CuInRh2 (Fm-3m, No. 225); r2SCAN; DOS at EF: 0.75 per eV per atom